First-principles data

r²SCAN gives AgPbSeF in P4/nmm (-2% biaxial strain in the (001) plane) a hole conductivity effective mass (directional harmonic mean) of 0.829 m₀, a strain energy of 4.901 meV atom⁻¹ and a mean in-plane normal stress in the tension-positive convention of -1.896 GPa. r²SCAN predicts that ZnPb2O2Cl2 in No. 12 (at the lattice parameters of Sn2ZnO2Cl2) has a hole conductivity effective mass (directional harmonic mean) of 1.155 m₀. vdW-DF-C09 gives Bi3SbV4O16 in P2 (+1.6% biaxial strain in the (100) plane) (remark: doubtful) a hole conductivity effective mass (directional harmonic mean) of 1.386 m₀. GGA-PBEsol predicts that Ti2PtNiGe2 in R3m has a hole conductivity effective mass (directional harmonic mean) of 1.033 m₀, an arithmetic mean of the Voigt and Reuss shear moduli of 73.24 GPa, a polycrystalline Young's modulus (Hill) of 191.0 GPa, a C11 of 263.6 GPa and a C12 of 115.1 GPa. HSE06+D3 predicts that C6Cl2N2S4 in No. 14 (+2.4% biaxial (001) strain at constant perpendicular cell length) (remark: doubtful) has a hole conductivity effective mass (directional harmonic mean) of 4.594 m₀. TASK predicts that LaCuF6 in R-3m (remark: doubtful) has a hole conductivity effective mass (directional harmonic mean) of 1.602 m₀. rVV10 gives C27H22N2O in No. 2 a hole conductivity effective mass (directional harmonic mean) of 2.602 m₀. SCAN gives AlIn5P5As in No. 156 a hole conductivity effective mass (directional harmonic mean) of 0.209 m₀. MGGAC gives tetragonal CHN in I4mm (remark: doubtful) a hole conductivity effective mass (directional harmonic mean) of 3.133 m₀. TASK predicts that CdMgSi2As4 in No. 39 (remark: doubtful: the gap is so narrow that the bands may be inverted) has a hole conductivity effective mass (directional harmonic mean) of 0.519 m₀. r2SCAN+D3(BJ) predicts that GeSn2S4Se2 in No. 12 has a hole conductivity effective mass (directional harmonic mean) of 1.582 m₀. r²SCAN predicts that Al4B2N4AsP in No. 8 (at the lattice parameters of Ga4B2N4AsP) has a hole conductivity effective mass (directional harmonic mean) of 0.414 m₀. LDA predicts that LiLuNiGe in F-43m has a hole conductivity effective mass (directional harmonic mean) of 0.309 m₀. mBJ gives AlGaIn2O6 in No. 8 (biaxial ε_∥ = +0.5%, (010) plane) (remark: doubtful) a hole conductivity effective mass (directional harmonic mean) of 4.022 m₀. r²SCAN gives Mn4MgSe2Te3 in No. 119 a hole conductivity effective mass (directional harmonic mean) of 0.317 m₀ and a highest spin magnetic moment among all atomic sites of 4.486 Bohr magnetons. HISS gives C6H4N2O4 in No. 14 (at a pressure of 3 GPa) (remark: doubtful) a hole conductivity effective mass (directional harmonic mean) of 2.308 m₀.